| formula | symmetry | system | functional | remark | substitution energy [eV] |
|---|---|---|---|---|---|
| Zr$_{2}$PtS$_{6}$ | P$\bar{3}$m1, No. 164 | vanadium at the Pt position, 1 of 4 replaced | rVV10 | - | -0.54 |
| MgRuRhSi | F$\bar{4}$3m, No. 216 | Ga at the Si position ($\mathrm{Ga_{Si}}$), 1 of 8 replaced | hybrid DFT (HSE06) | - | 0.96 |
| SrPtCuZn | R3m | Hg substituting for Zn, 1 in 8 | OFR2 | doubtful: it includes the strain energy of another functional's geometry | 0.62 |
| HfNi2ZnAl4 | I4/mmm | Ta substituting for Hf, 1 in 4 | GAM | doubtful: it includes the strain energy of another functional's geometry | 0.33 |
| Al$_{7}$P$_{2}$As$_{5}$ | I$\bar{4}$m2, No. 119 | Zn at the Al position ($\mathrm{Zn_{Al}}$) (site 2 of 4), 1 of 14 replaced | DFT (PBEsol) | - | 1.34 |
| chalcopyrite cadmium silicon arsenide | - | Cl at the As position ($\mathrm{Cl_{As}}$), 1 of 16 replaced | DFT-LDA | doubtful: it includes the strain energy of another functional's geometry | 0.28 |
| Sc$_{9}$ZrAl$_{2}$ | P4/mmm, No. 123 | Cd at the Al position ($\mathrm{Cd_{Al}}$), 1 of 4 replaced | hybrid DFT (HSE06) | - | 0.41 |
| BeHg$_{3}$Te$_{4}$ | Amm2, No. 38 | Br at the Te position ($\mathrm{Br_{Te}}$) (next to 1 Be and 3 Hg), 1 of 16 replaced | hybrid DFT (HSE06) | - | 0.23 |